Simulation summary

Compound	System	Functional	Remark	Initial-state Si 2p binding-energy shift caused by the defect (one atom 2.3 Å from the defect's centre, the lower in value of 2 sorts there) [eV]	Initial-state Si 2p binding-energy shift caused by the defect (mean over 2 atoms 2.3 Å from the defect's centre, the higher in value of 2 sorts there) [eV]	Initial-state O 1s binding-energy shift caused by the defect (one atom 3.3 Å from the defect's centre, the lower in value of 2 sorts there) [eV]	Initial-state O 1s binding-energy shift caused by the defect (mean over 2 atoms 3.3 Å from the defect's centre, the higher in value of 2 sorts there) [eV]	Initial-state O 1s binding-energy shift caused by the defect (one atom 3.5 Å from the defect's centre) [eV]	Initial-state O 1s binding-energy shift caused by the defect (mean over 2 atoms 3.7 Å from the defect's centre) [eV]
Si(001) with an overlayer of SiO2	Si dangling bond (backed by three Si, a model of the Pb1 centre) with P in place of the Si (charge 0; 0.6 Å into the Si from the interface; nearest its centre are P at 0.0 Å, Si at 2.3 Å and Si at 2.3 Å) in a stack	PBEsol on HSE06 geometries	atoms' shifts narrowly missed their lab check; one small model of the interface	0.22	0.34	-0.03	0.04	-0.05	-0.04